At the mBJ level, SnAu2BaSe3S (P1, #1) shows a calculated band gap of 1.42 eV.
According to r2SCAN+D3(BJ), Bi substituting for Ta in 2H-TaS2 (P63/mmc) (12.5% Bi) has a lattice constant a of 3.392 Å, a lattice constant c of 12.14 Å, a mean distance from the doped site to its 6 nearest neighbours of 2.683 Å and a change in volume per atom of 4.867 %.
According to r2SCAN meta-GGA, Ti2V3Mo2 (C2/m) has a lattice constant a of 7.543 Å, a lattice constant b of 4.364 Å, a lattice constant c of 6.768 Å, a density of 7.070 g/cm³, a mean distance to the nearest neighbour of 2.575 Å and a mean distance from Ti to its 14 nearest neighbours of 2.861 Å.
At the r2SCAN+rVV10 level, the (110) surface plane of Ag3PdLa4 (P4/mmm, #123) (5.3 Å thick layer) shows a calculated band gap of 0.00 eV.